1. Tl knocked out of AlAs at −1% strain: VASP (LDA) Ed 12.3 eV, formation energy of the Frenkel defect 5.80 eV, activation energy for return 0.238 eV, volume change due to lattice relaxation around the pair -5.88 Å^3
2. Tl knock-on atom in silicon strained by +1.5%: VASP (LDA) Ed 12.6 eV, formation energy of the Frenkel defect 6.19 eV, activation energy for return 0.660 eV, volume change due to lattice relaxation around the pair -6.32 Å^3
3. Cd knocked out of GaSb at −2.2% strain: VASP (LDA) Ed 6.70 eV, knock-on threshold electron energy 271 keV, activation energy for return 0.301 eV, volume change due to lattice relaxation around the pair -18.8 Å^3